MEAM (force field) run on CoAl (space group P-6m2), (11-20) slab, 5.4 Å thin film finished: specific surface energy = 1.97 J m-2
DFT (PBE) run on Pt3Se2Te4 (space group Cm), (010) slab, 4.0 Å thin film finished: valence band maximum below the vacuum level = 5.05 eV
DFT (PBE) run on Ni7PtGeSi3 (space group Pm) finished: density = 8.899 g/cm³, average nearest-neighbor distance ⟨d_NN⟩ = 2.323 Å, lattice constant a = 5.316 Å, unit-cell edge length b = 3.763 Å, unit cell dimension c = 7.116 Å, lattice parameter β (conventional cell) = 90.52 deg
r2SCAN meta-GGA run on Bi2O2Te (space group I4/mmm), (101) slab, 3.8 Å thin film finished: computed lowest direct band-gap energy E_dir = 1.602 eV
DFT (PBEsol) run on BaMg4Y (space group P-6m2) finished: density = 3.140 g/cm³, average nearest-neighbor distance ⟨d_NN⟩ = 3.229 Å, lattice constant a = 6.252 Å, unit cell dimension c = 10.11 Å, avg. distance from Ba to its 16 NNs = 3.712 Å
optB88-vdW run on TiSn2S6 (space group C2/m), two-dimensional (2D) nanosheet, 2-layer stack finished: valence band maximum below the vacuum level = 6.71 eV
rev-vdW-DF2 run on SnPtS4 (space group P2/m) (remark: without LO-TO splitting) finished: highest Γ-point phonon frequency = 329 cm-1
DFT-LDA run on GaSb (space group I-4m2), (100) surface, 16.3 Å film finished: work function Φ = 4.38 eV; vs experiment: GaSb (F-43m): work function 4 eV (single crystal, (100) face, p-type)